Simulation summary

With PBEsol, we obtain for the scandium titanium germanide Sc2TiGe [Cmcm, #63] (remark: doubtful: it relaxed to a cell whose proportions differ from the given one's by over 8%) a bulk modulus of 91 GPa.
With PBEsol, we obtain for the tin silicide SnSi5 [R32, #155] (same cell size and shape as GeSi5) a bulk modulus of 105 GPa.
Calculations on the lead cadmium tin telluride Pb2CdSnTe4 [P-1, #2] with PET-OMat-S (machine-learned potential) yield a bulk modulus of 39 GPa.
Calculations on Zn2SbTi3O8 [R-3m, #166] with r2SCAN yield a bulk modulus of 157 GPa.
Calculations on the cobalt tungsten germanide Co2WGe2 [I4/mmm, #139] with PET-OMat-S (machine-learned potential) yield a bulk modulus of 196 GPa.
With r2SCAN, we obtain for Mg4Pd3Cu [R-3m] a bulk modulus of 96 GPa.
Calculations on Li4SrAs2 [R-3m] with PET-MAD-S 1.6 (machine-learned potential) yield a bulk modulus of 39 GPa.
With PBEsol, we obtain for the Ti-Ta-Fe-Co compound TiTaFeCo [F-43m, #216] a bulk modulus of 214 GPa.
Calculations on Ti10Mn8FeCo [I4/mmm] with PBEsol yield a bulk modulus of 201 GPa.
With LDA, we obtain for Co2PtPd [Pmmm] a bulk modulus of 255 GPa.
With MACE-MPA-0 (machine-learned potential), we obtain for Cu8Al [I4/mmm] a bulk modulus of 129 GPa.
Calculations on the scandium bismuth selenide Sc5Bi4Se [I4/m, #87] with PET-OMAD-S (machine-learned potential) yield a bulk modulus of 66 GPa.